Relaxed structures from a DFT study of the Al-terminated θ-CuAl2(110) / 7 atomic planes of N-terminated rock-salt TaN(111) / Al-terminated θ-CuAl2(110) junction

They can include metastable forms and reference structures, such as a clean host or a free molecule. Learned potentials proposed many of the starting structures, and made any amorphous part.

The stack (Al60Cu36N28Ta21), relaxed in r2SCAN under constraints:
145
Lattice="8.3129 0 0 -4.0687 7.2488 0 0 0 45" pbc="T T F"
Al 1.724 0.934 6.5
Al 5.909 3.35 6.5
Al 1.782 5.767 6.5
Cu 5.88 0.934 7.284
Cu 3.817 2.142 7.284
Cu 1.753 3.35 7.284
Cu -0.311 4.558 7.284
Cu -2.374 5.767 7.284
Cu 3.875 6.975 7.284
Al -0.34 2.142 8.069
Al 3.846 4.558 8.069
Al -0.281 6.975 8.069
Al 2.403 2.095 9.419
Al 5.23 2.19 9.419
Al -1.724 4.511 9.419
Al 1.103 4.606 9.419
Al 2.462 6.927 9.419
Al -3.025 7.022 9.419
Al -0.34 2.142 10.769
Al 3.846 4.558 10.769
Al -0.281 6.975 10.769
Cu 5.879 0.928 11.526
Cu 3.817 2.165 11.542
Cu -0.307 4.562 11.535
Cu 1.762 3.374 11.558
Cu -2.381 5.751 11.553
Cu 3.869 6.948 11.553
Al 1.719 0.939 12.224
Al 5.921 3.343 12.27
Al 1.769 5.772 12.335
Al 4.421 0.88 13.599
Al 7.33 1.011 13.607
Al 0.372 3.3 13.664
Al 3.154 3.369 13.744
Al -0.982 5.822 13.654
Al 4.524 5.751 13.736
Al 1.708 0.961 14.906
Al 5.899 3.379 14.955
Al 1.742 5.744 15.046
Cu 5.87 0.937 15.556
Cu -0.335 4.542 15.66
Cu 3.848 2.065 15.822
Cu 3.848 7.067 15.847
Cu -2.307 5.921 15.858
Cu 1.696 3.217 15.961
Al 3.852 4.57 16.206
Al -0.484 2.203 16.694
Al -0.137 6.853 16.883
N 4.377 1.343 17.779
N 7.606 0.537 17.945
N -1.8 6.6 17.938
N 1.458 2.57 17.989
N -1.309 3.406 18.023
N 3.934 4.623 18.034
N 0.926 5.732 18.092
Ta 5.77 0.252 19.083
Ta 2.703 1.154 19.102
Ta 5.18 3.233 19.066
Ta 2.112 4.268 19.081
Ta 4.673 6.312 19.103
Ta -0.796 5.193 19.228
Ta -0.187 2.134 19.32
N 4.502 1.576 20.327
N 4.124 4.604 20.53
N 7.707 0.364 20.563
N 1.457 2.399 20.626
N -1.456 3.549 20.614
N -1.992 6.592 20.553
N 0.81 5.112 20.683
Ta 2.625 5.944 21.4
Ta -0.053 6.963 21.437
Ta 3.27 2.884 21.462
Ta 6.274 1.681 21.57
Ta 1.051 0.509 22.078
Ta 0.238 3.672 22.09
Ta -2.414 4.794 22.104
N 2.923 1.179 22.717
N 1.622 7.203 22.822
N 5.011 3.011 22.85
N 2.171 4.086 22.886
N -0.582 5.559 22.885
N 4.277 6.073 22.92
N -0.404 1.786 23.001
Ta 4.48 1.3 24.176
Ta 1.495 2.212 24.32
Ta 3.816 4.317 24.281
Ta 7.305 0.188 24.361
Ta -1.544 3.168 24.401
Ta 0.937 5.317 24.379
Ta -2.111 6.306 24.467
N 2.808 0.751 25.324
N 4.914 2.944 25.432
N 2.067 3.916 25.437
N 1.348 7.125 25.41
N -0.223 1.892 25.504
N -0.8 4.922 25.466
N 4.472 5.926 25.491
Al 4.083 0.27 26.776
Al -0.043 2.517 27.244
Al 4.257 5.295 27.238
Cu 4.352 2.781 27.446
Cu 2.096 3.91 27.451
Cu -0.156 5.029 27.484
Cu 6.189 1.381 28.042
Cu -1.996 6.417 28.064
Cu -0.021 0.281 28.216
Al 2.209 1.583 28.481
Al 2.005 6.224 28.489
Al -2.062 3.894 28.618
Al 3.445 3.842 29.742
Al 0.748 3.959 29.751
Al 4.746 1.46 29.951
Al -0.548 6.346 29.966
Al -0.661 1.715 30.071
Al 4.844 6.085 30.078
Al 2.073 1.502 31.249
Al -2.061 3.904 31.337
Al 2.122 6.303 31.256
Cu -0.027 0.281 32.039
Cu 4.141 2.712 32.041
Cu 2.096 3.902 32.02
Cu 0.051 5.093 32.045
Cu 6.197 1.479 32.065
Cu -2.007 6.328 32.067
Al 4.13 0.279 32.822
Al 0.002 2.695 32.822
Al 4.188 5.112 32.822
Al 6.873 0.232 34.172
Al 1.387 0.327 34.172
Al 2.746 2.648 34.172
Al 5.572 2.743 34.172
Al -1.382 5.064 34.172
Al 1.445 5.159 34.172
Al 4.13 0.279 35.522
Al 0.002 2.695 35.522
Al 4.188 5.112 35.522
Cu -0.027 0.279 36.306
Cu 6.223 1.487 36.306
Cu 4.159 2.695 36.306
Cu 2.095 3.903 36.306
Cu 0.032 5.112 36.306
Cu -2.032 6.32 36.306
Al 2.066 1.487 37.091
Al -2.061 3.903 37.091
Al 2.125 6.32 37.091

The stack (Al60Cu36N28Ta21), relaxed in r2SCAN under constraints:
145
Lattice="8.3129 0 0 -4.0687 7.2488 0 0 0 45" pbc="T T F"
Al 3.51 1.262 6.5
Al -0.617 3.678 6.5
Al 3.568 6.095 6.5
Cu 1.417 0.054 7.284
Cu -0.647 1.262 7.284
Cu 5.603 2.47 7.284
Cu 3.539 3.678 7.284
Cu 1.476 4.886 7.284
Cu -0.588 6.095 7.284
Al 5.573 0.054 8.069
Al 1.446 2.47 8.069
Al -2.681 4.886 8.069
Al 0.004 0.006 9.419
Al 2.83 0.101 9.419
Al 4.189 2.423 9.419
Al -1.297 2.518 9.419
Al 0.062 4.839 9.419
Al 2.889 4.934 9.419
Al 5.573 0.054 10.769
Al 1.446 2.47 10.769
Al -2.681 4.886 10.769
Cu 1.414 0.059 11.546
Cu -0.652 1.265 11.535
Cu 5.599 2.468 11.534
Cu 3.547 3.674 11.547
Cu 1.474 4.879 11.52
Cu -0.594 6.085 11.543
Al -0.63 3.674 12.345
Al 3.566 6.09 12.302
Al 3.524 1.257 12.354
Al 2.133 3.592 13.634
Al -2.028 5.995 13.625
Al 0.825 6.134 13.629
Al 6.226 1.245 13.657
Al 0.731 1.286 13.667
Al 4.903 3.647 13.744
Al 3.516 5.985 15.085
Al 3.478 1.251 15.191
Al -0.692 3.594 15.169
Cu 1.385 4.789 15.632
Cu 7.572 1.147 15.704
Cu -0.609 6.087 15.725
Cu -2.705 7.228 15.666
Cu 3.463 3.64 15.87
Cu 5.557 2.433 15.975
Al -2.692 4.908 16.616
Al 1.501 7.13 16.647
Al 1.054 3.239 17.511
Ta 4.168 7.077 17.922
N 2.24 6.681 18.444
N 0.508 1.618 18.492
N -3.023 5.438 18.491
N 2.695 3.479 18.623
N 3.374 0.346 18.674
N 5.76 2.475 18.742
N -0.031 4.389 18.697
Ta 4.462 3.756 19.47
Ta -1.164 5.896 19.586
Ta 1.691 5.132 19.657
Ta 5.182 0.675 19.82
Ta 2.247 1.6 19.77
Ta -0.879 2.719 19.816
N 1.037 3.078 20.948
N -1.954 4.137 20.935
N -2.512 7.231 20.88
N 7.006 1.081 20.977
N 4.023 2.233 20.958
N 3.387 5.074 20.989
N 0.403 6.026 21.031
Ta 2.246 6.689 22.038
Ta 3.481 0.335 22.054
Ta -2.934 5.596 22.117
Ta 0.435 1.272 22.257
Ta 2.629 3.424 22.279
Ta -0.201 4.218 22.363
Ta 5.943 2.513 22.479
N -1.274 5.931 23.343
N 5.144 0.743 23.443
N 2.342 1.702 23.403
N 4.468 3.786 23.364
N 1.648 4.881 23.415
N 3.986 6.805 23.364
N -1.178 3.136 24.065
Ta 1.532 0.122 24.612
Ta 0.916 2.99 24.616
Ta 3.641 5.231 24.619
Ta 0.437 6.263 24.553
Ta 3.87 2.069 24.906
N 3.385 0.333 25.642
N -2.994 5.506 25.629
N 2.77 3.551 25.706
N 2.253 6.353 25.792
Ta -1.719 4.06 25.859
N 0.164 4.627 25.932
N 0.419 1.139 25.992
N 5.543 2.298 26.125
Ta 6.854 0.791 26.588
Al 1.789 4.755 26.948
Al 1.072 0.397 27.773
Al 5.139 2.637 28.018
Cu 5.256 5.113 28.505
Cu -1.047 3.826 28.587
Cu 3.084 1.451 28.742
Cu 1.068 2.744 28.72
Cu 3.204 6.351 28.657
Cu 5.183 0.275 28.77
Al 3.105 3.959 29.267
Al -0.99 6.273 29.298
Al 7.304 1.476 29.418
Al 5.872 3.85 30.738
Al 1.65 1.386 30.793
Al 4.5 1.503 30.831
Al 0.325 3.937 30.755
Al 1.76 6.238 30.771
Al 4.559 6.267 30.753
Al 3.109 3.843 32.049
Al -1.04 6.269 32.089
Al 7.232 1.425 32.151
Cu 5.136 0.205 32.897
Cu 3.073 1.433 32.906
Cu 1.015 2.649 32.882
Cu -1.057 3.85 32.885
Cu 5.194 5.048 32.892
Cu 3.136 6.249 32.895
Al 0.981 0.215 33.661
Al 5.166 2.631 33.661
Al 1.039 5.048 33.661
Al 3.724 0.167 35.011
Al 6.55 0.263 35.011
Al -0.404 2.584 35.011
Al 2.423 2.679 35.011
Al 3.782 5 35.011
Al -1.704 5.095 35.011
Al 0.981 0.215 36.361
Al 5.166 2.631 36.361
Al 1.039 5.048 36.361
Cu 5.137 0.215 37.145
Cu 3.073 1.423 37.145
Cu 1.01 2.631 37.145
Cu -1.054 3.839 37.145
Cu 5.196 5.048 37.145
Cu 3.132 6.256 37.145
Al 7.23 1.423 37.93
Al 3.103 3.839 37.93
Al -1.025 6.256 37.93

The stack (Al60Cu36N28Ta21), relaxed in r2SCAN under constraints:
145
Lattice="8.3129 0 0 -4.0687 7.2488 0 0 0 45" pbc="T T F"
Al 3.51 1.262 5.643
Al -0.617 3.678 5.643
Al 3.568 6.095 5.643
Cu 1.417 0.054 6.427
Cu -0.647 1.262 6.427
Cu 5.603 2.47 6.427
Cu 3.539 3.678 6.427
Cu 1.476 4.886 6.427
Cu -0.588 6.095 6.427
Al 5.573 0.054 7.212
Al 1.446 2.47 7.212
Al -2.681 4.886 7.212
Al 0.004 0.006 8.562
Al 2.83 0.101 8.562
Al 4.189 2.423 8.562
Al -1.297 2.518 8.562
Al 0.062 4.839 8.562
Al 2.889 4.934 8.562
Al 5.573 0.054 9.912
Al 1.446 2.47 9.912
Al -2.681 4.886 9.912
Cu 1.414 0.06 10.675
Cu -0.65 1.262 10.68
Cu 5.612 2.471 10.675
Cu 3.542 3.676 10.672
Cu 1.468 4.883 10.687
Cu -0.594 6.084 10.673
Al 3.531 1.258 11.44
Al 3.567 6.093 11.444
Al -0.623 3.675 11.506
Al 6.219 1.24 12.816
Al 0.714 1.287 12.801
Al 2.145 3.607 12.787
Al 4.946 3.7 12.785
Al -1.987 6.067 12.756
Al 0.801 6.131 12.792
Al 3.443 6.08 14.14
Al 3.512 1.271 14.201
Al -0.56 3.533 14.286
Cu 1.399 0.096 14.838
Cu 7.568 1.164 14.927
Cu 3.504 3.657 14.913
Cu 1.421 4.781 14.888
Cu -0.559 6.118 14.905
Cu 5.548 2.45 15.078
Al -2.728 4.966 15.248
Al 1.506 7.17 15.889
Al 1.078 3.092 16.816
Ta 4.103 7.135 17.12
Ta 4.493 3.604 17.438
N -3.007 5.454 17.397
Ta -1.027 5.859 17.367
N 2.252 6.685 17.745
N 0.503 1.528 17.9
N 0.035 4.315 17.925
N 3.391 0.375 18.05
N 2.633 3.351 17.969
N 5.763 2.404 18.112
Ta 1.752 5.088 19.091
Ta 5.197 0.626 19.191
Ta 2.248 1.527 19.194
Ta -0.868 2.802 19.28
N 6.984 1.091 20.335
N 1.031 3.112 20.283
N 0.451 6.013 20.348
N 1.589 0.036 20.425
N 3.964 2.031 20.434
N -1.953 4.153 20.378
N 3.386 5.138 20.413
Ta 3.574 0.182 21.447
Ta -3.011 5.502 21.376
Ta 2.265 6.659 21.394
Ta 2.642 3.377 21.615
Ta 0.351 1.39 21.676
Ta -0.225 4.274 21.72
Ta 5.859 2.495 21.791
N 4.448 3.774 22.747
N -1.339 5.898 22.729
N 2.309 1.644 22.76
N 1.668 4.884 22.765
N 4.028 6.886 22.792
N 5.174 0.728 22.869
N -1.178 3.233 23.448
Ta 1.657 0.131 24.041
Ta 0.948 3.02 23.993
Ta 3.631 5.261 24.045
Ta 0.495 6.23 24.001
Ta 6.985 1.137 24.076
Ta 3.862 2.152 24.226
N 3.4 0.325 25.011
N 2.284 6.403 25.043
N 2.796 3.588 25.1
N -3.016 5.548 25.059
N 0.407 1.207 25.257
N 5.6 2.322 25.33
Ta -1.717 4.126 25.28
N 0.191 4.618 25.359
Al 1.831 4.88 26.297
Al 0.706 0.491 27.03
Al 5.135 2.498 27.2
Cu 5.094 5.117 27.762
Cu 2.943 1.452 27.987
Cu -1.219 3.838 27.996
Cu 3.03 6.321 27.997
Cu 5.002 0.204 28.088
Cu 0.914 2.739 28.082
Al 3.038 3.897 28.581
Al -1.211 6.299 28.6
Al 7.119 1.449 28.743
Al 1.543 1.396 30.106
Al 4.365 1.515 30.113
Al 5.724 3.852 30.076
Al 0.192 3.96 30.089
Al 1.636 6.237 30.109
Al 4.44 6.285 30.058
Al 2.999 3.873 31.388
Al -1.141 6.288 31.43
Al 7.128 1.449 31.477
Cu 5.03 0.24 32.214
Cu 2.965 1.456 32.224
Cu 0.908 2.676 32.197
Cu -1.164 3.873 32.219
Cu 5.085 5.074 32.212
Cu 3.03 6.28 32.223
Al 0.876 0.245 32.981
Al 5.061 2.661 32.981
Al 0.934 5.078 32.981
Al 3.619 0.197 34.331
Al 6.445 0.293 34.331
Al -0.509 2.614 34.331
Al 2.318 2.709 34.331
Al 3.677 5.03 34.331
Al -1.809 5.125 34.331
Al 0.876 0.245 35.681
Al 5.061 2.661 35.681
Al 0.934 5.078 35.681
Cu 5.032 0.245 36.465
Cu 2.968 1.453 36.465
Cu 0.905 2.661 36.465
Cu -1.159 3.869 36.465
Cu 5.092 5.078 36.465
Cu 3.027 6.286 36.465
Al 7.126 1.453 37.25
Al 2.998 3.869 37.25
Al -1.13 6.286 37.25

The stack (Al60Cu36N28Ta21), relaxed in r2SCAN under constraints:
145
Lattice="8.3129 0 0 -4.0687 7.2488 0 0 0 45" pbc="T T F"
Al 3.51 1.262 6.109
Al -0.617 3.678 6.109
Al 3.568 6.095 6.109
Cu 1.417 0.054 6.893
Cu -0.647 1.262 6.893
Cu 5.603 2.47 6.893
Cu 3.539 3.678 6.893
Cu 1.476 4.886 6.893
Cu -0.588 6.095 6.893
Al 5.573 0.054 7.678
Al 1.446 2.47 7.678
Al -2.681 4.886 7.678
Al 0.004 0.006 9.028
Al 2.83 0.101 9.028
Al 4.189 2.423 9.028
Al -1.297 2.518 9.028
Al 0.062 4.839 9.028
Al 2.889 4.934 9.028
Al 5.573 0.054 10.378
Al 1.446 2.47 10.378
Al -2.681 4.886 10.378
Cu -0.647 1.265 11.149
Cu 5.609 2.469 11.142
Cu 3.544 3.677 11.14
Cu 1.471 4.886 11.145
Cu -0.597 6.086 11.144
Cu 1.414 0.056 11.158
Al 3.527 1.261 11.927
Al 3.565 6.09 11.919
Al -0.628 3.678 11.958
Al 2.131 3.628 13.248
Al 6.237 1.222 13.269
Al 0.743 1.289 13.28
Al 4.926 3.683 13.301
Al -1.998 6.032 13.254
Al 0.798 6.13 13.251
Al 3.497 1.273 14.739
Al 3.522 6.041 14.66
Al -0.622 3.599 14.779
Cu 1.405 0.033 15.313
Cu 1.429 4.834 15.311
Cu 7.611 1.178 15.351
Cu 3.459 3.641 15.434
Cu -0.573 6.105 15.377
Cu 5.572 2.44 15.473
Al 5.524 4.903 16.086
Al 1.601 7.21 16.322
Al 1.419 3.327 17.276
Ta 0.058 0.059 17.608
Ta -0.875 6.028 17.855
N -2.861 5.605 18.033
N 2.431 6.863 18.182
N 0.741 1.763 18.281
N 3.616 0.577 18.411
N 2.949 3.65 18.447
N 0.284 4.525 18.355
N 5.995 2.707 18.528
Ta 4.704 3.985 19.26
Ta 1.916 5.325 19.499
Ta 5.434 0.86 19.59
Ta 2.512 1.712 19.563
Ta -0.662 2.985 19.598
N 4.236 2.429 20.727
N 1.264 3.297 20.75
N -1.712 4.392 20.696
N 3.669 5.318 20.744
N 0.649 6.33 20.736
N 1.772 0.282 20.807
N 7.257 1.361 20.779
Ta 3.734 0.515 21.795
Ta 2.517 6.941 21.796
Ta -2.674 5.798 21.864
Ta 2.871 3.668 22.044
Ta 0.066 4.658 22.054
Ta 0.643 1.59 22.175
Ta 6.132 2.736 22.187
N 4.754 4.036 23.15
N -1.074 6.166 23.146
N 5.387 0.956 23.186
N 2.6 1.944 23.199
N 1.967 5.162 23.171
N 4.298 7.091 23.152
N -0.642 3.005 23.344
Ta 1.17 3.308 24.31
Ta 0.678 6.497 24.296
Ta 3.931 5.489 24.391
Ta 1.824 0.379 24.455
Ta 4.128 2.368 24.669
N 3.698 0.603 25.415
N 3.048 3.831 25.498
N -2.749 5.792 25.468
N 2.502 6.623 25.541
N 0.378 4.867 25.652
N 0.659 1.373 25.777
N 5.862 2.695 25.893
Ta -1.498 4.472 26.091
Ta 7.073 1.064 26.337
Al 2.029 5.023 26.688
Al 1.221 0.665 27.61
Al 5.271 2.871 27.831
Cu -2.917 5.363 28.357
Cu 3.351 6.61 28.441
Cu 5.337 0.548 28.533
Cu 1.181 3.028 28.516
Cu 3.22 1.73 28.55
Cu -0.932 4.106 28.573
Al 3.222 4.228 29.087
Al -0.82 6.549 29.102
Al -0.872 1.724 29.234
Al 1.802 1.67 30.61
Al 4.637 1.751 30.639
Al 5.985 4.091 30.626
Al 0.486 4.226 30.612
Al -3.603 6.545 30.565
Al 1.914 6.535 30.57
Al 3.262 4.126 31.878
Al -0.892 6.55 31.901
Al -0.935 1.708 31.976
Cu 5.283 0.484 32.72
Cu 3.226 1.713 32.732
Cu 1.167 2.929 32.707
Cu -0.905 4.134 32.728
Cu -2.969 5.341 32.722
Cu 3.284 6.536 32.71
Al 1.132 0.5 33.488
Al 5.317 2.916 33.488
Al 1.19 5.333 33.488
Al 3.875 0.452 34.838
Al 6.701 0.548 34.838
Al -0.253 2.869 34.838
Al 2.574 2.964 34.838
Al 3.933 5.285 34.838
Al -1.553 5.38 34.838
Al 1.132 0.5 36.188
Al 5.317 2.916 36.188
Al 1.19 5.333 36.188
Cu 5.288 0.5 36.972
Cu 3.224 1.708 36.972
Cu 1.161 2.916 36.972
Cu -0.903 4.124 36.972
Cu -2.965 5.333 36.972
Cu 3.283 6.541 36.972
Al -0.931 1.708 37.757
Al 3.254 4.124 37.757
Al -0.874 6.541 37.757

The stack (Al60Cu36N28Ta21), relaxed in r2SCAN under constraints:
145
Lattice="8.3129 0 0 -4.0687 7.2488 0 0 0 45" pbc="T T F"
Al 3.51 1.262 5.635
Al -0.617 3.678 5.635
Al 3.568 6.095 5.635
Cu 1.417 0.054 6.419
Cu -0.647 1.262 6.419
Cu 5.603 2.47 6.419
Cu 3.539 3.678 6.419
Cu 1.476 4.886 6.419
Cu -0.588 6.095 6.419
Al 5.573 0.054 7.204
Al 1.446 2.47 7.204
Al -2.681 4.886 7.204
Al 0.004 0.006 8.554
Al 2.83 0.101 8.554
Al 4.189 2.423 8.554
Al -1.297 2.518 8.554
Al 0.062 4.839 8.554
Al 2.889 4.934 8.554
Al 5.573 0.054 9.904
Al 1.446 2.47 9.904
Al -2.681 4.886 9.904
Cu 1.414 0.06 10.667
Cu -0.649 1.263 10.672
Cu 5.611 2.472 10.667
Cu 3.541 3.676 10.664
Cu 1.468 4.882 10.678
Cu -0.594 6.083 10.665
Al 3.53 1.259 11.433
Al 3.567 6.093 11.435
Al -0.623 3.675 11.497
Al -1.99 6.067 12.746
Al 6.218 1.237 12.805
Al 0.715 1.29 12.793
Al 2.147 3.61 12.782
Al 4.944 3.698 12.778
Al 0.8 6.127 12.784
Al 3.44 6.078 14.127
Al 3.506 1.278 14.195
Al -0.556 3.53 14.283
Cu 1.396 0.096 14.83
Cu 7.563 1.158 14.916
Cu 3.505 3.662 14.916
Cu 1.42 4.784 14.884
Cu -0.559 6.123 14.894
Cu 5.549 2.45 15.067
Al -2.726 4.969 15.23
Al 1.509 7.171 15.884
Al 1.089 3.135 16.827
Ta 4.112 7.181 17.123
Ta 4.472 3.646 17.421
N -3.018 5.486 17.395
Ta -1.035 5.885 17.355
N 2.263 6.713 17.759
N 0.505 1.577 17.892
N 0.044 4.358 17.946
N 3.388 0.403 18.011
N 2.626 3.407 17.998
N 5.766 2.435 18.072
Ta 1.746 5.144 19.075
Ta 5.193 0.676 19.204
Ta 2.282 1.531 19.19
Ta -0.923 2.818 19.229
N 0.997 3.084 20.334
N 0.448 6.111 20.332
N 1.537 0.079 20.409
N 7.016 1.169 20.371
N 3.94 2.107 20.405
N -1.91 4.184 20.353
N 3.328 5.167 20.446
Ta 3.479 0.244 21.436
Ta -2.968 5.534 21.398
Ta 2.269 6.777 21.421
Ta 2.649 3.467 21.595
Ta 5.75 2.484 21.719
Ta -0.153 4.452 21.668
Ta 0.383 1.414 21.778
N -1.39 5.902 22.742
N 4.054 6.882 22.743
N 5.117 0.746 22.837
N 2.327 1.714 22.783
N 4.488 3.842 22.753
N 1.71 4.935 22.781
N -0.935 2.814 22.852
Ta 0.911 3.06 23.928
Ta 0.393 6.265 23.899
Ta 3.613 5.253 23.974
Ta 1.527 0.165 24.061
Ta 3.834 2.111 24.241
N 3.386 0.365 25.021
N 2.772 3.604 25.099
N -3.055 5.575 25.06
N 2.214 6.396 25.154
N 0.1 4.63 25.251
N 0.364 1.167 25.372
N 5.567 2.471 25.48
Ta -1.79 4.243 25.627
Ta 6.779 0.85 25.924
Al 1.747 4.789 26.284
Al 0.93 0.491 27.208
Al 4.986 2.685 27.406
Cu 5.111 5.185 27.912
Cu 3.068 6.432 28.04
Cu 5.05 0.366 28.127
Cu 2.936 1.549 28.14
Cu 0.905 2.855 28.112
Cu -1.217 3.933 28.131
Al 2.952 4.046 28.683
Al -1.114 6.371 28.691
Al 7.154 1.555 28.812
Al 4.43 6.367 30.148
Al 1.516 1.493 30.196
Al 4.356 1.58 30.224
Al 5.707 3.919 30.197
Al 0.196 4.051 30.19
Al 1.631 6.353 30.159
Al 2.982 3.951 31.464
Al -1.172 6.375 31.487
Al 7.097 1.533 31.553
Cu 5.003 0.31 32.302
Cu 2.945 1.539 32.313
Cu 0.886 2.755 32.29
Cu -1.186 3.958 32.308
Cu 5.064 5.165 32.302
Cu 3.004 6.363 32.294
Al 0.852 0.326 33.068
Al 5.037 2.742 33.068
Al 0.91 5.159 33.068
Al 3.595 0.278 34.418
Al 6.421 0.374 34.418
Al -0.533 2.695 34.418
Al 2.294 2.79 34.418
Al 3.653 5.111 34.418
Al -1.833 5.206 34.418
Al 0.852 0.326 35.768
Al 5.037 2.742 35.768
Al 0.91 5.159 35.768
Cu 5.008 0.326 36.552
Cu 2.944 1.534 36.552
Cu 0.881 2.742 36.552
Cu -1.183 3.95 36.552
Cu 5.068 5.159 36.552
Cu 3.003 6.367 36.552
Al 7.102 1.534 37.337
Al 2.974 3.95 37.337
Al -1.154 6.367 37.337

The stack (Al60Cu36N28Ta21), relaxed in r2SCAN under constraints:
145
Lattice="8.3129 0 0 -4.0687 7.2488 0 0 0 45" pbc="T T F"
Al 3.51 1.262 6.109
Al -0.617 3.678 6.109
Al 3.568 6.095 6.109
Cu 1.417 0.054 6.893
Cu -0.647 1.262 6.893
Cu 5.603 2.47 6.893
Cu 3.539 3.678 6.893
Cu 1.476 4.886 6.893
Cu -0.588 6.095 6.893
Al 5.573 0.054 7.678
Al 1.446 2.47 7.678
Al -2.681 4.886 7.678
Al 0.004 0.006 9.028
Al 2.83 0.101 9.028
Al 4.189 2.423 9.028
Al -1.297 2.518 9.028
Al 0.062 4.839 9.028
Al 2.889 4.934 9.028
Al 5.573 0.054 10.378
Al 1.446 2.47 10.378
Al -2.681 4.886 10.378
Cu -0.645 1.266 11.146
Cu 5.61 2.47 11.14
Cu 3.543 3.677 11.139
Cu 1.471 4.888 11.141
Cu -0.598 6.089 11.144
Cu 1.415 0.057 11.157
Al 3.528 1.262 11.93
Al -0.626 3.68 11.949
Al 3.568 6.091 11.914
Al 2.133 3.632 13.245
Al 0.798 6.138 13.245
Al 6.24 1.226 13.264
Al 0.749 1.293 13.277
Al 4.932 3.698 13.288
Al -1.997 6.046 13.262
Al 3.535 6.06 14.65
Al 3.501 1.287 14.74
Al -0.616 3.621 14.775
Cu 1.413 0.053 15.332
Cu 7.619 1.2 15.338
Cu 1.44 4.853 15.296
Cu 3.47 3.662 15.424
Cu -0.57 6.115 15.38
Cu 5.579 2.462 15.454
Al 5.518 4.918 16.1
Al 1.602 7.236 16.285
Al 1.382 3.425 17.286
Ta 0.047 0.145 17.612
Ta -0.925 6.132 17.85
N -2.887 5.659 18.037
N 2.401 6.966 18.166
N 0.688 1.867 18.277
N 3.605 0.678 18.381
N 2.925 3.742 18.431
N 0.254 4.642 18.395
N 6.002 2.785 18.556
Ta 4.648 4.093 19.284
Ta 5.283 0.99 19.505
Ta 1.95 5.441 19.457
Ta 2.443 1.84 19.628
Ta -0.669 3.062 19.575
N 1.777 0.299 20.731
N 4.24 2.518 20.737
N 3.705 5.4 20.688
N 7.124 1.421 20.767
N 1.236 3.401 20.76
N -1.661 4.397 20.801
N 0.763 6.504 20.779
Ta 3.705 0.628 21.817
Ta -2.715 5.928 21.885
Ta 2.684 6.926 21.86
Ta 0.559 1.631 22.089
Ta 2.908 3.623 22.079
Ta 0.133 4.726 22.103
Ta 6.06 2.793 22.25
N 5.456 0.958 23.085
N 4.765 4.145 23.082
N -1.019 6.234 23.134
N 2.496 1.97 23.173
N 1.997 5.258 23.171
N -4.042 7.202 23.242
N -0.64 3.093 23.32
Ta 1.821 0.385 24.347
Ta 1.191 3.412 24.301
Ta 3.873 5.471 24.334
Ta 0.697 6.692 24.318
N 3.638 0.698 25.446
N -2.766 5.836 25.41
N 2.977 3.968 25.606
N 0.366 4.986 25.61
N 2.483 6.75 25.607
N 0.766 1.504 25.781
Ta -1.479 4.649 26.145
Ta 4.021 2.421 26.188
N 6.005 2.81 26.165
Ta 7.226 1.126 26.398
Al 1.943 5.205 26.757
Al 1.522 1.03 27.603
Al 5.76 3.236 28.297
Cu -2.511 5.755 28.473
Cu 3.583 2.086 28.64
Cu 1.606 3.413 28.624
Cu -0.47 4.535 28.643
Cu 3.76 7.026 28.57
Cu 5.691 0.856 28.697
Al 3.587 4.666 29.242
Al -0.484 6.933 29.34
Al -0.408 2.1 29.384
Al 2.224 2.069 30.746
Al 0.891 4.595 30.747
Al 2.318 6.92 30.728
Al -3.196 6.962 30.704
Al 5.015 2.14 30.781
Al -1.919 4.508 30.756
Al 3.652 4.531 32.025
Al -0.534 2.114 32.085
Al -0.501 6.951 32.098
Cu 1.56 3.325 32.843
Cu 3.681 6.945 32.848
Cu 5.687 0.899 32.857
Cu 3.624 2.123 32.864
Cu -0.513 4.532 32.861
Cu -2.583 5.737 32.86
Al 1.526 0.905 33.621
Al 5.711 3.321 33.621
Al 1.584 5.738 33.621
Al 4.269 0.857 34.971
Al 7.095 0.953 34.971
Al 0.141 3.274 34.971
Al 2.968 3.369 34.971
Al 4.327 5.69 34.971
Al -1.159 5.785 34.971
Al 1.526 0.905 36.321
Al 5.711 3.321 36.321
Al 1.584 5.738 36.321
Cu 5.682 0.905 37.105
Cu 3.618 2.113 37.105
Cu 1.555 3.321 37.105
Cu -0.509 4.529 37.105
Cu -2.571 5.738 37.105
Cu 3.677 6.946 37.105
Al -0.537 2.113 37.89
Al 3.648 4.529 37.89
Al -0.48 6.946 37.89
